Computed values

Calculations on In1 Ir2 La6 (C2/m, monoclinic) with DFT-r2SCAN yield an interband imaginary permittivity ε″ at 0.5 eV of 68, an interband imaginary permittivity ε″ at 0.75 eV of 57, an interband imaginary permittivity ε″ at 1 eV of 48, an interband imaginary permittivity ε″ at 1.25 eV of 33, an interband imaginary permittivity ε″ at 1.5 eV of 25 and an interband imaginary permittivity ε″ at 2 eV of 18. With DFT-r2SCAN, we obtain for Sc4RhPd2In (R-3m) an interband imaginary permittivity ε″ at 0.5 eV of 110, an interband imaginary permittivity ε″ at 0.75 eV of 52, an interband imaginary permittivity ε″ at 1 eV of 25, an interband imaginary permittivity ε″ at 1.25 eV of 14, an interband imaginary permittivity ε″ at 1.5 eV of 9.4 and an interband imaginary permittivity ε″ at 2 eV of 8.9. Calculations on Ag2 Bi1 S4 Sc1 (P2/m, monoclinic) with DFT-r2SCAN yield a mean atomic volume of 21 Å^3/atom. With r2SCAN+rVV10, we obtain for Cl5 K1 Sn2 (I4/mcm, tetragonal) a ratio of bulk modulus to shear modulus of 1.63, a v_l of 3.06 km s⁻¹, a shear wave velocity of 1.78 km s⁻¹, an average sound velocity of 1.98 km s⁻¹, a Debye temperature (Θ_D) of 196 K and a κ_min of 0.41 W/m-K. With r2SCAN+rVV10, we obtain for C9H10NO9Sm (P-1) an electron band mass of 20.00 m_0. With r2SCAN+U, we obtain for Na3 Ni1 O3 (P-1, triclinic) a calculated energy band gap of 1.8 eV. Calculations on Cs2 S4 Te1 (C2/m, monoclinic) with r2SCAN+rVV10 shifted to the HSE06 gap yield a RI (long-wavelength limit) of 2.46, an electronic contribution to the dielectric constant of 6.03, a refractive index at 589 nm of 2.87, a Δn (long-wavelength limit) of 0.700, a birefringence Δn at 589 nm of 1.137 and a threshold energy for direct absorption of 1 per micrometer of 2.43 eV. With r2SCAN+U, we obtain for Ni1 O8 P2 Te1 (P-1, triclinic) a mean atomic spin moment of nickel including its induced spin density of 2 μ_B. With r2SCAN+rVV10, we obtain for Cu3 Se1 Ta1 Te3 (R3m, rhombohedral) a conduction-band effective mass parallel to the ab plane of 0.99 m_0 and a conduction-band effective mass along c of 1.1 m_0. Calculations on ZrFe4Ag (F-43m) with r2SCAN with spin–orbit coupling yield a net spin magnetization of 1.22 T. Calculations on Br1 Ca2 Ni1 O3 (P4/nmm, tetragonal) with r2SCAN+U+rVV10 yield a DOS at E_F of 0.15 per eV per atom. With DFT-r2SCAN, we obtain for N8 Ra1 Si6 (Imm2, orthorhombic) a heat of formation of -1.3 eV per atom. Calculations on Sr2Pt3 (Immm) with DFT-r2SCAN yield a R(450 nm) of 42 %, a R(550 nm) of 40 %, a R(633 nm) of 45 % and a R(650 nm) of 46 %. With DFT-r2SCAN, we obtain for Au1 Cu2 Pd5 (Immm, orthorhombic) a free-carrier plasma energy without interband screening of 4.46 eV, an unscreened plasma energy (minimum over polarisation directions) of 3.63 eV, an energy of the lowest-lying plasmon of 22.34 eV, a plasmonic FOM (−Re ε/Im ε) at 633 nm of 0.45, a total solar absorptance of an opaque surface of 32 % and a VLT (10 nm film) of 23 %. Calculations on RaMnP2O7 (P-1) with r2SCAN+U yield a mean atomic volume of 14 Å^3/atom. With DFT-r2SCAN, we obtain for As1 Ni8 (I4/mmm, tetragonal) a shortest Ni–Ni distance of 2.44 angstrom and a shortest Ni–As bond length of 2.49 angstrom.